Calculated properties

According to EAM (force field), L11 CuNi (10-10) (3.6 Å thick layer) has a specific surface energy of 2.89 J/m². At the DFT-LDA level, GaAl3SbAs3 (R3m, #160) (remark: doubtful: it includes the strain energy of another functional's geometry) shows an enthalpy of mixing ΔH_mix from the P-43m end members Al4SbAs3 and Ga4SbAs3 of 3.306 meV per atom. According to vdW-DF, Ga2InP2As (010) (Cm, #8) (4.0 Å thick layer) (remark: doubtful: it includes the strain energy of another functional's geometry) has a specific surface energy of 0.53 J/m². According to PET-OMAD-S (machine-learned potential), Al3GaPSb3 (Pm, #6) has an E_f of -0.18 eV/atom. At the GGA-PBE level, Zr2HfBa3O9 (P4/mmm, #123) shows an a-axis length of 4.224 Å and a length of lattice vector c of 12.68 Å. At the GGA-PBEsol level, V2CaO6 (110) (C2/m, #12) (13.8 Å thick layer) shows a theoretical band gap Eg of 2.37 eV. According to PET-OMat-S (machine-learned potential), CoFeMn (P3m1, #156) has a lowest q = 0 optical phonon frequency ν_opt (minus sign if imaginary) of 139.3 cm⁻¹. According to r2SCAN meta-GGA, ZnMg3Hg2Cd2Se8 (Cm, #8) (remark: doubtful) has a hole effective mass (harmonic mean over directions) of 0.311 m0. According to HSEsol, P substituting for O (2-fold site) in K2Pb2Si2O7 (P-3) (1 in 14) has a theoretical energy separation between the highest filled and lowest empty states of 0.000 eV. According to GGA-PBEsol, Ru substituting for In (site 4 of 4) in In4Sb3As (P3m1) (1 in 16) has an a-axis length of 4.508 Å, a length of lattice vector c of 14.76 Å, an average distance from the impurity site to the 4 nearest atoms of 2.486 Å and a relative variation of the volume per atom of -1.617 %. At the MACE-MPA-0 (machine-learned potential) level, a neutral O_i center in rhombohedral NbLiO3 (R3c, #161) (40-atom supercell, elemental reference states) shows an energy of formation of 1.45 eV. At the GGA-PBE level, InAg (11-20) (P3m1, #156) (6.5 Å thick layer) shows a mean nearest-neighbour distance of 2.877 Å, a film thickness measured between the outermost atomic centers of 5.202 Å and a minimum atomic pair distance r_min of 2.838 Å. At the AM05 level, Ni3Pt2Co3 (P4mm, #99) (remark: doubtful: it includes the strain energy of another functional's geometry) shows an E_f of -0.04 eV/atom. According to DFT-LDA, SnCdTe3 (11-20) (R3m, #160) (4.4 Å thick layer) has an E_vac − E_CBM of 4.23 eV. According to GGA-PBEsol, the (010) surface of RhCo4 (Immm) (5.2 Å film) has a work function φ of 4.85 eV. At the MACE-MPA-0 (machine-learned potential) level, a P_Ge center (site 1 of 3) in ordered Si0.5Ge0.375Sn0.125 (P3m1, #156) (site fraction 1/12) shows a substitution energy of 0.00 eV. According to PBE+D3(BJ), a nanosheet of NbTaPdS6 (Cm, #8) (1-layer slab) has an average DOS within approximately ±0.2 eV of the Fermi level of 0.165 states/eV per atom. According to r2SCAN meta-GGA, an In_Zn center (site 3 of 3) in ordered Mg0.5Zn0.5O (C2, #5) (site fraction 1/9) (remark: doubtful: it includes the strain energy of another functional's geometry) has a substitution energy of 1.40 eV. According to HSE06 hybrid DFT, ordered Mg0.75Zn0.25O (P4/mmm, #123) has a theoretical band gap Eg of 4.25 eV. At the r2SCAN meta-GGA level, Pb substituting for Cd (next to 8 Cd and 2 Sb) in Cd6SnSb (P4/mmm) (8.33% Pb) shows an average DOS within approximately ±0.4 eV of the Fermi level of 0.422 states/eV per atom. At the PET-OMAD-S (machine-learned potential) level, Mg2H4MoWO10 (P1, #1) shows a shear sound speed (polycrystalline) of 2.748 km/s and a Debye temperature from elastic wave velocities of 400.0 K. At the r2SCAN meta-GGA level, GeSc2SeTe3 (Imm2, #44) shows a theoretical band gap Eg of 0.51 eV. According to GGA-PBEsol, RuNi (110) (P4/mmm, #123) (10.9 Å thick layer) has a specific surface energy of 2.99 J/m². At the GGA-PBEsol level, a S_Br center (site 2 of 2) in Ba4GeBr4 (P-43m, #215) (25% S-doped) (remark: doubtful) shows a largest on-site spin moment of 0.427 μ_B.